Relaxed structures from a DFT study of Y on Ga's site at the perfect basal screw dislocation in GaN (P63mc)

They can include metastable forms and reference structures, such as a clean host or a free molecule. Learned potentials proposed many of the starting structures, and made any amorphous part.

The defect in the dipole's cell (Ga287N288Y), relaxed in r2SCAN:
576
Lattice="16.6421 -15.5336 1.5917 16.5744 15.5336 -1.592 0 0 12.7345" pbc="T T T"
N 23.267 7.459 -0.704
Ga 10.37 8.069 -0.613
N 12.212 7.443 -0.47
Ga 21.43 8.102 -0.53
N 21.435 10.052 -0.503
Ga 12.218 10.659 -0.473
N 21.438 4.864 -0.437
Ga 12.221 5.495 -0.417
N 17.739 7.456 -0.417
Ga 15.899 8.089 -0.401
N 15.902 10.039 -0.398
Ga 17.739 10.68 -0.398
Ga 21.43 2.904 -0.297
N 15.905 4.864 -0.321
Ga 17.741 5.506 -0.338
N 17.737 12.631 -0.321
Ga 15.898 13.264 -0.29
N 12.203 2.263 -0.187
N 17.727 2.275 -0.155
Ga 15.894 2.916 -0.156
N 15.909 -0.32 0.139
Ga 17.729 0.331 0.124
N 21.483 -0.33 0.189
Ga 12.236 0.318 0.178
N 3.861 2.275 0.211
Ga 29.747 2.91 0.201
N 17.757 -2.909 0.332
Ga 15.92 -2.27 0.3
N 12.243 -2.916 0.385
Ga 21.468 -2.291 0.427
N 10.426 -0.322 0.374
N 26.032 2.234 0.363
Ga 10.411 -2.266 0.527
Ga 23.325 0.263 0.479
N 10.404 -5.492 0.647
Ga 7.608 2.903 0.564
N 7.612 4.852 0.617
Ga 26.052 5.486 0.612
Ga 23.308 -4.875 0.688
N 23.297 -2.929 0.696
Ga 6.7 -4.843 0.928
Ga 24.23 2.879 0.932
N 24.218 4.832 0.935
Ga 24.203 8.092 0.867
N 27.022 -5.518 0.966
N 6.689 -2.889 0.959
Ga 9.444 5.484 0.971
N 9.433 7.434 0.964
Ga 27.039 -2.291 1.101
N 20.503 7.456 1.072
Ga 13.137 8.081 1.13
N 13.142 10.029 1.124
Ga 20.504 10.682 1.107
N 28.871 -2.929 1.224
Ga 4.854 -2.269 1.172
N 9.391 2.249 1.242
N 13.147 4.858 1.198
Ga 20.506 5.504 1.16
N 14.977 7.45 1.191
Ga 18.663 8.092 1.167
N 18.665 10.043 1.183
Ga 14.978 10.672 1.197
N 27.081 -0.346 1.295
Ga 6.643 0.352 1.316
N 20.48 2.265 1.342
N 18.668 4.869 1.258
Ga 14.982 5.501 1.259
N 14.981 12.621 1.288
Ga 18.659 13.268 1.279
N 4.838 -0.318 1.391
Ga 28.876 0.314 1.446
Ga 13.134 2.911 1.394
Ga 18.655 2.919 1.411
N 32.54 -0.319 1.467
Ga 1.151 0.328 1.486
N 14.968 2.27 1.451
N 15.005 -13.264 1.729
N 18.691 -0.318 1.722
Ga 14.989 0.323 1.71
Ga 20.519 0.332 1.734
Ga 18.68 -12.613 1.755
N 13.167 -0.323 1.786
N 28.822 2.261 1.786
Ga 4.794 2.926 1.843
N 18.697 -10.663 1.915
Ga 15.015 -10.032 1.921
N 15.002 -2.911 1.906
Ga 18.69 -2.27 1.909
N 13.18 -10.676 1.984
Ga 20.534 -10.024 2.004
N 15.007 -8.082 1.992
Ga 18.693 -7.441 2.012
N 18.695 -5.492 2.002
Ga 15.006 -4.86 1.993
N 20.528 -2.905 2.021
Ga 13.165 -2.272 1.952
Ga 9.442 0.32 1.956
N 6.589 2.243 2.028
Ga 26.992 2.904 1.951
N 20.532 -8.077 2.103
Ga 13.168 -7.448 2.057
N 13.169 -5.5 2.07
Ga 20.536 -4.859 2.082
N 9.463 -8.093 2.222
N 9.461 -2.902 2.16
N 24.309 -0.345 2.151
N 26.994 4.851 2.167
Ga 6.663 5.487 2.2
Ga 24.238 -7.459 2.317
N 24.247 -5.507 2.298
Ga 9.471 -4.851 2.251
Ga 24.258 -2.288 2.295
N 7.634 -5.488 2.497
Ga 26.086 -4.875 2.542
Ga 7.639 -2.253 2.541
Ga 23.274 5.479 2.545
N 23.271 7.438 2.473
N 26.082 -2.927 2.646
N 10.388 4.848 2.602
Ga 10.367 8.077 2.57
Ga 21.434 8.089 2.65
N 23.201 2.217 2.695
N 12.208 7.446 2.714
N 21.437 10.043 2.679
Ga 12.212 10.664 2.71
N 3.922 -2.9 2.764
Ga 29.786 -2.277 2.842
N 7.686 -0.31 2.756
Ga 10.376 2.906 2.833
N 21.431 4.869 2.751
Ga 12.219 5.497 2.767
Ga 17.741 5.506 2.844
N 17.739 7.456 2.765
Ga 15.899 8.089 2.782
N 15.902 10.039 2.786
Ga 17.74 10.679 2.785
Ga 26.071 0.31 2.871
Ga 21.41 2.916 2.9
N 15.905 4.864 2.863
N 17.738 12.629 2.863
Ga 15.9 13.264 2.895
N 29.799 -0.328 3.02
Ga 3.902 0.34 3.033
N 12.202 2.262 2.995
N 17.725 2.272 3.025
Ga 15.893 2.914 3.026
N 2.08 -0.316 3.051
Ga 31.618 0.321 3.081
N 17.759 -13.26 3.326
Ga 15.928 -12.62 3.336
N 15.926 -0.318 3.313
Ga 17.757 0.327 3.287
N 21.447 -0.324 3.389
Ga 12.233 0.318 3.36
N 3.861 2.275 3.395
Ga 29.749 2.911 3.386
N 15.938 -10.67 3.5
Ga 17.773 -10.027 3.512
N 17.764 -2.905 3.507
Ga 15.926 -2.269 3.48
N 26.011 2.244 3.538
N 21.463 -10.659 3.597
Ga 12.253 -10.035 3.599
N 17.77 -8.078 3.596
Ga 15.93 -7.444 3.584
N 15.932 -5.494 3.585
Ga 17.77 -4.855 3.584
N 12.241 -2.918 3.568
Ga 21.461 -2.277 3.615
N 10.424 -0.322 3.557
Ga 23.254 0.343 3.558
N 12.239 -8.084 3.655
Ga 21.464 -7.446 3.709
N 21.468 -5.494 3.69
Ga 12.241 -4.865 3.667
Ga 10.41 -2.266 3.71
Ga 7.609 2.904 3.749
Ga 10.398 -7.45 3.8
N 10.402 -5.498 3.827
N 7.613 4.852 3.801
Ga 26.053 5.494 3.797
N 23.301 -8.094 3.886
Ga 23.308 -4.859 3.866
N 23.294 -2.907 3.862
Ga 24.202 8.091 4.043
N 27.016 -5.507 4.147
Ga 6.699 -4.844 4.111
N 6.689 -2.89 4.142
N 24.221 4.854 4.126
N 9.431 7.44 4.146
Ga 24.219 2.905 4.156
Ga 9.444 5.488 4.154
Ga 27.024 -2.275 4.278
Ga 20.5 5.511 4.343
N 20.501 7.461 4.255
Ga 13.135 8.085 4.313
Ga 18.661 8.094 4.35
N 13.139 10.033 4.306
Ga 20.505 10.682 4.287
N 28.857 -2.922 4.405
Ga 4.854 -2.268 4.355
N 27.04 -0.33 4.449
N 9.392 2.249 4.427
N 13.146 4.859 4.381
N 18.663 4.872 4.441
Ga 14.98 5.502 4.441
N 14.975 7.452 4.373
N 18.665 10.045 4.366
Ga 14.976 10.674 4.38
Ga 6.644 0.352 4.5
N 20.465 2.272 4.534
N 14.977 12.623 4.47
Ga 18.661 13.268 4.462
N 4.839 -0.318 4.575
Ga 28.852 0.315 4.62
N 14.965 2.27 4.632
Ga 13.133 2.912 4.576
Ga 18.644 2.921 4.596
N 32.545 -0.32 4.652
Ga 1.154 0.329 4.67
N 15.007 -13.264 4.914
Ga 18.68 -12.613 4.939
N 18.678 -0.318 4.906
Ga 14.99 0.322 4.883
Ga 20.502 0.337 4.926
N 13.167 -0.323 4.964
N 28.815 2.263 4.967
Ga 4.795 2.928 5.027
N 18.697 -10.663 5.098
Ga 15.015 -10.032 5.104
N 15.002 -2.911 5.085
Ga 13.166 -2.272 5.132
Ga 18.687 -2.269 5.092
Ga 9.443 0.321 5.141
Ga 26.987 2.908 5.13
N 13.181 -10.674 5.167
Ga 20.534 -10.023 5.187
N 15.007 -8.082 5.175
Ga 13.168 -7.447 5.239
Ga 18.694 -7.441 5.195
N 18.696 -5.491 5.185
Ga 15.006 -4.86 5.174
N 20.524 -2.904 5.203
N 6.59 2.243 5.212
N 20.532 -8.076 5.285
N 13.169 -5.499 5.253
Ga 20.536 -4.856 5.264
N 9.461 -2.902 5.343
N 24.284 -0.313 5.259
N 26.997 4.856 5.349
N 9.465 -8.087 5.406
Ga 9.471 -4.852 5.431
Ga 6.664 5.49 5.384
Ga 24.236 -7.451 5.5
N 24.243 -5.497 5.479
Ga 24.244 -2.256 5.461
N 7.634 -5.488 5.678
Ga 26.08 -4.86 5.724
Ga 7.639 -2.253 5.724
Ga 23.268 5.511 5.721
N 23.267 7.462 5.654
N 26.069 -2.911 5.825
N 10.388 4.85 5.785
Ga 10.365 8.083 5.752
Ga 21.429 8.101 5.83
N 3.923 -2.9 5.946
N 7.686 -0.31 5.939
N 23.196 2.244 5.879
N 21.429 4.883 5.935
N 12.206 7.449 5.898
N 17.737 7.459 5.949
N 21.435 10.052 5.863
Ga 12.21 10.667 5.892
Ga 29.781 -2.274 6.022
Ga 26.04 0.32 6.042
Ga 10.377 2.907 6.016
N 15.901 4.865 6.045
Ga 12.219 5.499 5.951
Ga 17.736 5.509 6.026
Ga 15.897 8.091 5.965
N 15.901 10.04 5.968
Ga 17.739 10.681 5.967
N 17.737 12.631 6.045
Ga 21.401 2.928 6.081
Ga 15.899 13.266 6.076
N 2.082 -0.316 6.235
N 29.794 -0.325 6.19
Ga 3.904 0.341 6.216
N 12.203 2.263 6.179
N 17.713 2.275 6.208
Ga 15.885 2.916 6.209
Ga 31.616 0.322 6.258
N 17.76 -13.259 6.51
Ga 15.929 -12.619 6.52
N 15.906 -0.32 6.491
Ga 12.236 0.318 6.542
Ga 17.73 0.328 6.459
N 21.437 -0.316 6.571
N 3.862 2.276 6.579
Ga 29.746 2.914 6.565
N 15.938 -10.669 6.683
Ga 17.774 -10.027 6.695
N 17.757 -2.909 6.686
Ga 15.921 -2.269 6.66
N 10.426 -0.322 6.74
Ga 23.251 0.363 6.71
N 25.998 2.261 6.715
N 21.464 -10.656 6.781
Ga 12.254 -10.032 6.78
N 12.24 -8.081 6.838
N 17.769 -8.079 6.778
Ga 15.93 -7.444 6.767
N 15.929 -5.495 6.768
Ga 12.243 -4.862 6.849
Ga 17.767 -4.858 6.765
N 12.243 -2.916 6.751
Ga 21.455 -2.269 6.797
Ga 21.466 -7.447 6.891
N 21.47 -5.498 6.868
Ga 10.411 -2.265 6.893
Ga 7.609 2.904 6.932
Ga 10.402 -7.44 6.981
N 10.404 -5.491 7.009
Ga 23.305 -4.846 7.046
N 23.289 -2.893 7.035
N 7.612 4.853 6.984
Ga 26.06 5.516 6.974
N 23.303 -8.091 7.07
Ga 24.204 8.099 7.226
N 27.012 -5.499 7.328
Ga 6.7 -4.843 7.293
N 6.69 -2.889 7.325
Ga 24.207 2.97 7.319
N 24.229 4.912 7.292
Ga 9.442 5.49 7.336
N 9.428 7.442 7.327
N 20.497 7.476 7.437
Ga 4.854 -2.268 7.538
Ga 27.02 -2.269 7.455
Ga 20.49 5.53 7.52
Ga 13.136 8.085 7.496
Ga 18.657 8.101 7.533
N 13.141 10.033 7.486
Ga 20.503 10.684 7.472
N 28.854 -2.919 7.587
N 27.057 -0.322 7.605
N 9.392 2.249 7.61
N 13.146 4.858 7.565
N 18.658 4.875 7.623
Ga 14.981 5.502 7.626
N 14.976 7.452 7.557
N 18.663 10.049 7.55
Ga 14.977 10.675 7.562
Ga 18.659 13.269 7.645
Ga 6.644 0.352 7.684
N 20.452 2.275 7.712
N 14.979 12.624 7.651
N 4.839 -0.318 7.759
N 32.543 -0.318 7.832
Ga 28.864 0.319 7.794
N 14.966 2.27 7.819
Ga 13.133 2.912 7.761
Ga 18.634 2.924 7.776
Ga 1.153 0.329 7.852
N 15.005 -13.263 8.096
Ga 18.681 -12.611 8.123
N 13.167 -0.322 8.149
N 18.631 -0.322 8.07
Ga 14.99 0.321 8.069
Ga 20.452 0.33 8.092
N 28.814 2.266 8.148
Ga 4.795 2.927 8.21
N 13.18 -10.672 8.349
N 18.698 -10.661 8.282
Ga 15.016 -10.031 8.288
N 15.003 -2.91 8.27
Ga 13.167 -2.27 8.317
Ga 18.679 -2.27 8.269
Ga 9.444 0.32 8.324
Ga 26.986 2.913 8.299
Ga 20.535 -10.02 8.371
N 15.007 -8.081 8.359
Ga 13.168 -7.445 8.422
Ga 18.691 -7.445 8.378
N 13.169 -5.497 8.437
N 18.689 -5.498 8.367
Ga 15.006 -4.859 8.357
Ga 20.53 -4.871 8.438
N 20.508 -2.932 8.366
N 24.307 -0.298 8.396
N 6.59 2.243 8.395
N 20.533 -8.071 8.47
N 9.462 -2.899 8.526
N 26.994 4.86 8.53
N 9.471 -8.069 8.588
Ga 9.472 -4.848 8.614
Ga 24.242 -2.229 8.63
Ga 6.663 5.49 8.566
Ga 24.234 -7.442 8.684
N 24.239 -5.484 8.663
N 23.267 7.472 8.839
N 7.635 -5.481 8.862
Ga 26.079 -4.852 8.907
Ga 7.639 -2.252 8.907
Ga 23.265 5.523 8.896
Ga 10.368 8.076 8.93
N 26.068 -2.901 9.008
N 23.226 2.432 8.978
N 10.387 4.851 8.967
Ga 21.427 8.102 9.018
N 21.434 10.053 9.048
N 3.922 -2.898 9.13
N 7.687 -0.31 9.123
N 21.417 4.923 9.114
Ga 12.22 5.497 9.134
N 12.209 7.446 9.08
N 17.739 7.459 9.134
Ga 15.898 8.091 9.149
Ga 12.214 10.666 9.074
Ga 29.783 -2.273 9.202
Ga 26.076 0.307 9.189
Ga 10.376 2.908 9.2
Ga 21.401 2.981 9.223
N 15.905 4.864 9.23
Ga 17.74 5.509 9.213
N 15.901 10.041 9.152
Ga 17.738 10.683 9.152
N 17.736 12.632 9.229
Ga 15.898 13.266 9.26
N 2.08 -0.315 9.419
N 29.796 -0.323 9.369
Ga 3.903 0.341 9.4
Ga 31.617 0.323 9.441
N 12.203 2.263 9.364
N 17.721 2.272 9.398
Ga 15.89 2.915 9.397
Ga 17.733 0.323 9.649
N 17.759 -13.258 9.692
Ga 15.928 -12.618 9.702
N 21.242 -0.392 9.721
N 15.909 -0.32 9.682
Ga 12.236 0.318 9.727
Ga 29.745 2.913 9.749
Ga 15.922 -2.27 9.847
N 3.861 2.276 9.762
N 15.937 -10.669 9.867
Ga 17.773 -10.027 9.88
Ga 17.768 -4.858 9.949
N 12.244 -2.914 9.936
N 17.761 -2.907 9.874
N 10.427 -0.322 9.925
N 26.007 2.252 9.9
N 21.464 -10.656 9.964
Ga 12.255 -10.031 9.963
N 12.241 -8.08 10.022
N 17.768 -8.079 9.964
Ga 15.929 -7.444 9.951
N 15.929 -5.494 9.952
Ga 12.245 -4.859 10.034
Ga 21.408 -2.299 9.968
Ga 21.467 -7.438 10.076
N 21.47 -5.483 10.057
Ga 10.411 -2.265 10.078
Ga 7.609 2.904 10.115
Ga 10.405 -7.431 10.164
N 10.405 -5.485 10.194
Ga 23.307 -4.824 10.23
N 23.291 -2.847 10.236
Y 23.212 0.455 10.174
N 7.612 4.853 10.167
Ga 26.08 5.531 10.161
N 23.301 -8.09 10.25
Ga 24.276 3.052 10.437
Ga 24.203 8.096 10.415
N 27.019 -5.509 10.501
Ga 6.7 -4.843 10.478
N 6.69 -2.888 10.509
N 24.234 4.948 10.491
Ga 9.443 5.489 10.519
N 9.432 7.441 10.511
Ga 27.028 -2.272 10.64
N 20.5 7.472 10.629
Ga 4.854 -2.268 10.722
N 13.148 4.857 10.748
Ga 20.498 5.525 10.718
N 14.977 7.451 10.741
Ga 13.136 8.082 10.679
Ga 18.66 8.099 10.719
N 13.141 10.03 10.67
N 18.663 10.048 10.734
Ga 14.978 10.673 10.747
Ga 20.503 10.685 10.657
N 28.864 -2.921 10.768
N 27.057 -0.324 10.788
N 9.392 2.249 10.793
N 18.667 4.87 10.81
Ga 14.982 5.502 10.81
N 14.98 12.623 10.836
Ga 18.659 13.269 10.83
N 4.838 -0.317 10.942
Ga 6.644 0.352 10.867
N 20.488 2.261 10.886
Ga 13.134 2.911 10.945
N 32.541 -0.318 11.016
Ga 1.151 0.329 11.036
Ga 28.865 0.316 10.975
N 14.967 2.27 11.004
Ga 18.655 2.919 10.96
N 15.004 -13.263 11.279
Ga 18.68 -12.612 11.306
N 13.168 -0.322 11.335
N 18.624 -0.327 11.294
Ga 14.991 0.322 11.258
Ga 20.422 0.316 11.291
N 28.818 2.262 11.332
Ga 4.794 2.927 11.394
N 13.179 -10.673 11.533
N 18.697 -10.662 11.466
Ga 15.015 -10.031 11.472
N 15.007 -8.081 11.543
Ga 15.006 -4.86 11.543
N 15.004 -2.91 11.456
Ga 13.167 -2.27 11.502
Ga 18.673 -2.279 11.465
Ga 9.443 0.32 11.508
Ga 26.99 2.896 11.5
Ga 20.534 -10.021 11.553
Ga 13.167 -7.446 11.608
Ga 18.691 -7.443 11.562
N 13.169 -5.498 11.621
N 18.69 -5.494 11.553
Ga 20.531 -4.866 11.636
N 20.511 -2.917 11.583
N 6.589 2.244 11.578
N 20.533 -8.073 11.651
N 9.462 -2.901 11.711
N 26.994 4.848 11.714
Ga 6.663 5.488 11.749
N 9.474 -8.063 11.771
N 24.245 -5.49 11.84
Ga 9.472 -4.85 11.801
Ga 24.236 -7.448 11.862
Ga 24.299 -2.322 11.886
N 24.458 -0.427 11.882
N 7.634 -5.484 12.048
Ga 26.1 -4.888 12.091
Ga 7.639 -2.253 12.091
Ga 23.268 5.512 12.109
N 26.121 -2.955 12.198
N 23.224 2.179 12.184
N 10.388 4.849 12.151
N 3.922 -2.898 12.314
N 7.686 -0.31 12.307
Ga 29.783 -2.276 12.389
Ga 10.377 2.906 12.383
Ga 26.135 0.281 12.456
N 2.079 -0.315 12.602
N 29.79 -0.326 12.559
Ga 3.902 0.34 12.583
Ga 31.614 0.32 12.626
N 17.759 -13.259 12.876
Ga 15.927 -12.619 12.886
N 15.937 -10.67 13.05
N 21.463 -10.656 13.147
Ga 17.773 -10.027 13.063
N 17.769 -8.078 13.148
Ga 15.929 -7.445 13.135
N 15.929 -5.495 13.137
Ga 17.767 -4.859 13.137
Ga 12.254 -10.036 13.151
N 12.239 -8.085 13.207
N 21.466 -5.5 13.243
Ga 12.244 -4.862 13.219
Ga 21.463 -7.45 13.261
N 23.303 -8.092 13.433
Ga 10.402 -7.44 13.357
